Calculated properties

Task: estimate the HISS result for O_i in monoclinic HfO2 in No. 14 (net magnetization 1 μB (q = +1), 0 μB (q = 0)) (remark: the host also self-traps holes; such values missed their lab check).
Answer: vertical excitation energy from the VBM to the defect level, initial charge state +1 3.28 eV